crystal, symmetry, case, theory, remark, result
Ga3InPSb3, Amm2, "Bi-on-Sb substitution (next to 3 Ga and 1 In), 1 of 12 replaced", WC, -, calculated energy gap between occupied and unoccupied states 0.016 eV
YZnGa5, P4/mmm, "Sn substituting for Ga (11-fold site), 1 in 20", r²SCAN, -, substitutional energy 0.47 eV
Zn2MgRb2Se4, C2/m, "(010) surface, thickness t = 6.0 Å", HISS, -, ionization energy 4.38 eV
Pt3Mg4, R-3m, -, r²SCAN, -, "near-Fermi-level density of states (DOS, window half-width ≈ 0.2 eV) 0.302 states/eV per atom"
Mo2V6Nb, -, "(001) film, thickness ≈ 9 Å, indices referred to the ordered cell, Cr substituted for the outermost V", HSE06, -, "near-Fermi-level density of states (DOS, window half-width ≈ 0.2 eV) 0.790 states/eV per atom"
Pb7F12Br2, P-6, -, HSE06, -, calculated largest energy gap near the Fermi level 5.158 eV; calculated energy gap between occupied and unoccupied states 5.158 eV
Al3Pt4Ca2Si, P-4m2, "neutral antisite Ca on the Pt sublattice (site 1 of 3), calculated in a cell of 30 atoms", WC, -, "near-Fermi-level density of states (DOS, window half-width ≈ 0.4 eV) 0.469 states/eV per atom"
rock-salt CrN, Fm-3m, "(001) surface, 6.1 Å film", GGA-PBEsol, not the ground state, E_vac − E_F 4.11 eV